First-principles data

| Crystal | Symmetry | Case | Method | Work function [eV] |
|---|---|---|---|---|
| (0 0 1) LaCu2Si2 surface | I4/mmm, no. 139 | outermost layer half a layer of La, subsurface Si | r2SCAN | 2.48 |
| (1 0 0) Ba2Pd2Ga3 surface | C2/m, no. 12 | outermost layer Ga, subsurface Ba | r2SCAN | 2.71 |
| (11-21) ThPtIn surface | P-62m, no. 189 | outermost layer 2 Pt, subsurface 2 Th | r2SCAN | 3.40 |
| ScNb4C4 | I4/m | (101) surface, ending in Nb over C and Nb | r2SCAN | 3.29 |
| (10-10) PrCuCd surface | P-62m, no. 189 | outermost layer PrCuCd, subsurface Cd | r2SCAN | 3.21 |
| (1 0 1) double perovskite BaLaMn2O6 surface | - | outermost layer half a layer of BaO, subsurface MnO2 | r2SCAN | 3.47 |
| (0001) DyRh3B2 surface | P6/mmm, no. 191 | outermost layer 3 Rh, subsurface DyB2 | r2SCAN | 4.86 |
| (0 0 1) NiPd2 surface | I4/mmm, no. 139 | outermost layer Pd, subsurface Ni | r2SCAN | 4.87 |
| (0001) Mg2Ga surface | P-62c, no. 190 | outermost layer Mg3Ga, subsurface Ga | r2SCAN | 3.45 |
| (2 0 -1) Lu2Cr2C3 surface | C2/m, no. 12 | outermost layer Lu, subsurface C | r2SCAN | 3.38 |
| (0 1 0) Fe10Si surface | C2/m, no. 12 | outermost layer Fe10Si, subsurface Fe10Si | r2SCAN | 4.77 |
| (1 1 0) RhIn2 surface | P4/mmm, no. 123 | outermost layer Rh, subsurface 2 In | r2SCAN | 4.37 |
| (2 1 1) Ag3Sn2Ge3P6 surface | I-43m, no. 217 | outermost layer Ag, subsurface 2 Sn, P, 2 P and Ge2P4 | r2SCAN | 5.21 |
| (0 1 1) BiHgN surface | P-1, no. 2 | outermost layer Hg (out of BiHg), subsurface N | r2SCAN+rVV10 | 4.35 |
| Y6NiIn2 | P-62m | (10-10) surface, ending in Y over In | r2SCAN | 3.42 |
| (2 0 1) La2MgPd2 surface | P4/mbm, no. 127 | outermost layer Pd, subsurface La | r2SCAN | 2.95 |
| (1 0 1) SrMgPt surface | Pnma, no. 62 | outermost layer SrPt, subsurface Sr | r2SCAN | 2.60 |
| SmOs2 | P63/mmc | (10-11) surface, ending in Os over SmOs | r2SCAN | 3.45 |
| NbAu2 | P6/mmm | (10-10) surface, ending in Au over Nb | r2SCAN | 5.32 |
| TiCr2 | Fd-3m | (311) surface, ending in half a plane of Cr over Ti | r2SCAN | 4.05 |
| (1 1 0) ordered Ga0.75Al0.25 surface | Cmmm, no. 65 | outermost layer GaAl, subsurface 2 Ga | r2SCAN | 4.14 |
| Cr3C2 | Cmcm | (001) surface, ending in CrC over Cr | r2SCAN | 4.18 |
| (11-21) TbPdAl surface | P-62m, no. 189 | outermost layer 2 Pd, subsurface 2 Tb | r2SCAN | 3.52 |
| Ca5Ga2N4 | Cmce | (001) surface, ending in half a plane of Ca over CaN | r2SCAN | 2.46 |